Computed values

Compound & Theory & Remark & Result \\
\hline
ScRh$_3$(110) deposited on AlInP$_2$(100) [zincblende (110)] & r²SCAN+rVV10 & this method failed a lab check: work of separation & interfacial work of separation 3.75 J/m2 \\
BiNbO$_4$(010) deposited on Al$_6$Ge$_5$(10$\bar{1}$1) & r²SCAN+rVV10 & - & interfacial work of separation 2.11 J/m2; minimum interfacial distance 1.76 Å; interfacial dipole -1.60 eV \\
BaHfN$_2$(001) deposited on NaYS$_2$(10$\bar{1}$4) & r²SCAN+rVV10 & - & interfacial work of separation 0.983 J/m2; minimum interfacial distance 2.55 Å; interfacial dipole -3.24 eV \\
P-6m2 MoP(0001) on Fm-3m Li2O(111) & r²SCAN+rVV10 & this method failed a lab check: work of separation & interfacial work of separation 2.06 J/m2 \\